Computed values

We ran r2SCAN meta-GGA on Ni1 Ta3 W2 (Cm) (cell parameters taken from W₂Mo₃Ni) and found that its density of states within about 0.2 eV of the Fermi level is 0.791 states/eV per atom.

We ran LAK on TiPtCo2Si4 (Pm) and found that its density of states within about 0.2 eV of the Fermi level is 0.482 states/eV per atom.

When Pd7 Sn1 (Fm3̄m) is calculated with HSE06 hybrid DFT, the density of states within about 0.2 eV of the Fermi level is 0.597 states/eV per atom.

We ran DFT (PBEsol) on Cu1 Mg1 Sb2 (P4/nmm) and found that its density of states within about 0.2 eV of the Fermi level is 0.434 states/eV per atom.

When Au1 Ga1 Pd1 Pt1 (P4mm) is calculated with optB86b-vdW, the density of states within about 0.2 eV of the Fermi level is 0.292 states/eV per atom and the mean Fermi velocity is 8.413 10⁵ m/s.

When Ru9Al (P-6m2) (-1% biaxial strain in the (11-20) plane) is calculated with DFT (PBEsol), the density of states within about 0.2 eV of the Fermi level is 0.759 states/eV per atom, the energy relative to the unstrained cell is 5.568 meV/atom and the mean in-plane stress, positive in tension is -6.677 GPa.

When O6 Sr2 Ta1 Zr1 (R3̄) (cell parameters taken from Ca₂TaZrO₆) is calculated with WC, the density of states within about 0.2 eV of the Fermi level is 0.198 states/eV per atom.

When La2Ni4AlSi3 (P-4m2) is calculated with DFT (PBEsol), the density of states within about 0.2 eV of the Fermi level is 0.737 states/eV per atom.

We ran DFT-LDA on As2 Hf1 Sn2 Zr1 (P4mm) and found that its density of states within about 0.2 eV of the Fermi level is 0.440 states/eV per atom.

When Ni1 Si4 Ti2 Zr1 (Pm) is calculated with DFT (PBEsol), the density of states within about 0.2 eV of the Fermi level is 0.580 states/eV per atom.

When Hf1 Se1 Te3 (Ama2) is calculated with optB88-vdW, the density of states within about 0.2 eV of the Fermi level is 0.186 states/eV per atom.

When ScCoZn (Imma) (+2% biaxial strain in the (100) plane, other dimensions held) is calculated with r2SCAN meta-GGA, the density of states within about 0.2 eV of the Fermi level is 0.647 states/eV per atom, the energy relative to the unstrained cell is 9.788 meV/atom and the mean in-plane stress, positive in tension is 5.455 GPa.

When Mn1 Te2 (R3̄m) is calculated with HSE06 hybrid DFT, the density of states within about 0.2 eV of the Fermi level is 0.316 states/eV per atom, the spin polarisation near the Fermi level is 62.42 % and the largest spin moment on one atom is 3.881 μB. Experimentally, Mn1 Te2 (pyrite, Pa-3) has an ordered moment of 5 μB (for Mn).

When NiOBr (Pmmn) is calculated with r2SCAN+rVV10+SOC, the density of states within about 0.2 eV of the Fermi level is 0.344 states/eV per atom, the largest spin moment on one atom is 0.995 μB and the largest orbital moment on one atom, in size is 0.048 μB.

When Ru3Pt (Imm2) (+4.5% shear strain between [100] and [010]) is calculated with r2SCAN+SOC, the density of states within about 0.2 eV of the Fermi level is 1.025 states/eV per atom and the mean Fermi velocity is 3.856 10⁵ m/s.

We ran PBEsol+SOC on RePtSe2Te2 (P-3m1) (remark: doubtful: the run may have ended in a false, metastable or unconverged electronic or spin state) and found that its density of states within about 0.2 eV of the Fermi level is 0.640 states/eV per atom, its largest spin moment on one atom is 0.519 μB and its largest orbital moment on one atom, in size is 0.100 μB.

We ran r2SCAN-L on Co1 Ni1 Rh1 Ru1 (Cmm2) and found that its density of states within about 0.2 eV of the Fermi level is 1.534 states/eV per atom, its mean Fermi velocity is 2.879 10⁵ m/s, its spin polarisation near the Fermi level is -28.01 % and its largest spin moment on one atom is 1.864 μB.

When Pd3 Si4 (R3̄m) ((0001)-plane biaxial strain: +1.2%) is calculated with DFT (PBEsol), the density of states within about 0.2 eV of the Fermi level is 0.321 states/eV per atom, the energy relative to the unstrained cell is 3.308 meV/atom and the mean in-plane stress, positive in tension is 2.868 GPa.

When Cu1 Ni4 Ru5 (P4/mmm) is calculated with DFT (PBEsol), the density of states within about 0.2 eV of the Fermi level is 1.308 states/eV per atom, the shear modulus (Hill average) is 119.6 GPa, the Young's modulus (Hill average) is 313.5 GPa, the elastic constant C11 is 407.3 GPa, the elastic constant C12 is 221.4 GPa and the elastic constant C13 is 223.3 GPa.

When P2 Sc1 Zr1 (R3̄m) (under uniaxial strain of +2.4% in the [0001] direction, other dimensions fixed) is calculated with optB88-vdW, the density of states within about 0.2 eV of the Fermi level is 0.414 states/eV per atom and the mean Fermi velocity is 5.808 10⁵ m/s.

When Pb1 Ti3 (I4/mmm) is calculated with WC, the density of states within about 0.2 eV of the Fermi level is 1.292 states/eV per atom and the mean Fermi velocity is 2.240 10⁵ m/s.

When Ag1 V1 (P2₁/m) is calculated with DFT (PBEsol) (remark: doubtful), the density of states within about 0.2 eV of the Fermi level is 0.766 states/eV per atom and the mean Fermi velocity is 3.376 10⁵ m/s.

When Mo2 Ru3 Ti1 (P6̄m2) is calculated with r2SCAN meta-GGA, the density of states within about 0.2 eV of the Fermi level is 1.143 states/eV per atom.

We ran rVV10 on Co3 Mo1 (P6̄m2) and found that its density of states within about 0.2 eV of the Fermi level is 1.137 states/eV per atom, its mean Fermi velocity is 2.882 10⁵ m/s, its spin polarisation near the Fermi level is -32.17 % and its largest spin moment on one atom is 1.683 μB.